DFT results

- CdS2Zn (P3m1, no. 156): DFT-PBEsol (remark: without LO-TO splitting) ω_max(Γ) 326 cm⁻¹